Task: estimate the GGA-PBEsol result for MnAlSi [I4mm, no. 107] (remark: without LO-TO splitting).
Answer: highest phonon wavenumber at q = 0 (without LO–TO splitting) 501 1/cm

Task: estimate the MACE-MPA-0 (machine-learned potential) result for Ni5Al [P-62m, no. 189] (remark: without LO-TO splitting).
Answer: highest phonon wavenumber at q = 0 (without LO–TO splitting) 314 1/cm

Q: What does PET-OMAD-S (machine-learned potential) give for In2GaAlS6 [C2/c, no. 15] (remark: without LO-TO splitting)?
A: The highest phonon wavenumber at q = 0 (without LO–TO splitting) is 474 1/cm.

Q: What does MACE-MPA-0+D3(BJ) (machine-learned potential) give for KCaSbI6 [P312] (remark: without LO-TO splitting)?
A: The highest phonon wavenumber at q = 0 (without LO–TO splitting) is 185 1/cm.

Task: estimate the PET-OMAD-S (machine-learned potential) result for Ca3RhGa3Ge2 [P-62m] (remark: without LO-TO splitting).
Answer: highest phonon wavenumber at q = 0 (without LO–TO splitting) 248 1/cm

Task: estimate the GGA-PBEsol result for CsAsH [C2/m] (remark: without LO-TO splitting).
Answer: highest phonon wavenumber at q = 0 (without LO–TO splitting) 1940 1/cm

Q: What does SevenNet-0 (machine-learned potential) give for Ba2TiMnSe6 [P-3m1, no. 164] (remark: not the ground state; without LO-TO splitting)?
A: The highest phonon wavenumber at q = 0 (without LO–TO splitting) is 253 1/cm.

Q: What does PET-OMat-S (machine-learned potential) give for Ti3Co2Au3 [P-62m, no. 189] (remark: without LO-TO splitting)?
A: The highest phonon wavenumber at q = 0 (without LO–TO splitting) is 226 1/cm.

Q: What does PET-MAD-S 1.6 (machine-learned potential) give for Pd4SiP [I41/amd, no. 141] (remark: without LO-TO splitting)?
A: The highest phonon wavenumber at q = 0 (without LO–TO splitting) is 335 1/cm.

Q: What does GGA-PBEsol give for Co2Ge3O8 [C2/m, no. 12] (remark: without LO-TO splitting)?
A: The highest phonon wavenumber at q = 0 (without LO–TO splitting) is 704 1/cm.

Q: What does rVV10 give for Mo4S5Se2Te [Pm, no. 6] (remark: without LO-TO splitting)?
A: The highest phonon wavenumber at q = 0 (without LO–TO splitting) is 416 1/cm.

Task: estimate the GGA-PBEsol result for Sr2AuN [P21/m, no. 11] (remark: without LO-TO splitting).
Answer: highest phonon wavenumber at q = 0 (without LO–TO splitting) 392 1/cm

Q: What does GGA-PBEsol give for Sc4Ir2Si [R-3m, no. 166] (remark: without LO-TO splitting)?
A: The highest phonon wavenumber at q = 0 (without LO–TO splitting) is 311 1/cm.

Task: estimate the GGA-PBEsol result for Sr3AsSb [Pmmn, no. 59] (remark: without LO-TO splitting).
Answer: highest phonon wavenumber at q = 0 (without LO–TO splitting) 165 1/cm

Task: estimate the rVV10 result for Hf5SSe8Te [Cm, no. 8] (remark: without LO-TO splitting).
Answer: highest phonon wavenumber at q = 0 (without LO–TO splitting) 272 1/cm

Q: What does GGA-PBEsol give for In2AlNAs2 [I-4m2] (remark: without LO-TO splitting)?
A: The highest phonon wavenumber at q = 0 (without LO–TO splitting) is 419 1/cm.

Q: What does GGA-PBEsol give for ScPdP [P-62m, no. 189] (remark: without LO-TO splitting)?
A: The highest phonon wavenumber at q = 0 (without LO–TO splitting) is 340 1/cm.

Task: estimate the GGA-PBEsol result for Rh2Ni [P-3m1, no. 164] (remark: without LO-TO splitting).
Answer: highest phonon wavenumber at q = 0 (without LO–TO splitting) 283 1/cm

Task: estimate the PET-OMat-S (machine-learned potential) result for HfPtSi2 [Pmn21, no. 31] (remark: without LO-TO splitting).
Answer: highest phonon wavenumber at q = 0 (without LO–TO splitting) 346 1/cm

Task: estimate the MACE-MPA-0 (machine-learned potential) result for Ti2PdN [R-3m, no. 166] (remark: without LO-TO splitting).
Answer: highest phonon wavenumber at q = 0 (without LO–TO splitting) 463 1/cm

Task: estimate the PET-MAD-S 1.6 (machine-learned potential) result for Y5ZrSb6 [C2/m] (remark: without LO-TO splitting).
Answer: highest phonon wavenumber at q = 0 (without LO–TO splitting) 171 1/cm

Q: What does PET-OMat-S (machine-learned potential) give for AuCu5Sn6 [P-31m] (remark: without LO-TO splitting)?
A: The highest phonon wavenumber at q = 0 (without LO–TO splitting) is 223 1/cm.

Q: What does GGA-PBEsol give for Ru3Ir2Ni [P3m1, no. 156] (remark: without LO-TO splitting)?
A: The highest phonon wavenumber at q = 0 (without LO–TO splitting) is 275 1/cm.

Q: What does GGA-PBEsol give for Ti4CuAl3 [R3m] (remark: without LO-TO splitting)?
A: The highest phonon wavenumber at q = 0 (without LO–TO splitting) is 322 1/cm.